First-principles data

Crystal & System & Theory & Remark & QCC C_Q for Zn-67 [MHz] \\
\hline
InGaZnO$_{4}$ in the amorphous phase & Zn atom (bonded to 5 O; 2.73 Å from the defect) at an O vacancy holding one H (charge +1; as H on metal; the missing O was bonded to 1 In and 2 Ga; nearest metals Ga at 1.9 Å, Ga at 2.1 Å, In at 2.3 Å, Zn at 2.8 Å and Zn at 3.1 Å) & HSE06 on r2SCAN geometries & such values missed their lab check; a learned potential made the glass; includes a lasting rearrangement of the glass & 13.6 \\